{"compound": "amorphous InGaZnO4 generated with a cooling rate of 270 K/ps", "system": "O atom (bonded to 3 In and 1 Zn; 3.03 Å from the defect) at interstitial H (charge -1; as H on metal; nearest metals Zn at 1.7 Å, In at 1.8 Å, Ga at 2.5 Å, Zn at 3.3 Å and Zn at 3.3 Å)", "method": "r²SCAN", "remark": "not checked against measurements; a learned potential made the glass; usually not the lowest form at this charge; without the cell's charged background, about 0.2 eV higher per unit of positive charge; with the core hole its sign may differ", "O 1s binding energy shift without final-state effects, relative to the O average in the defect-free film [eV]": 0.00, "O 1s binding energy shift without final-state effects, relative to the same atom in the absence of the defect [eV]": -0.01}